First-principles data

When tetragonal Al$_2$GeS (I$\bar{4}$2d, tetragonal) is calculated with HSE06, the E$_f$ is -0.48 eV atom⁻¹.